When hexagonal AlMoTi2C2 in P6_3mc (at 2.5 GPa) is calculated with DFT (PBE), the change in volume is -1.336 %.